First-principles data

Crystal & Space group & Method & Average volume per atom [A^3/atom] \\
\hline
LiVO$_4$H$_2$ & C2, monoclinic & r2SCAN+rVV10 & 10.8 \\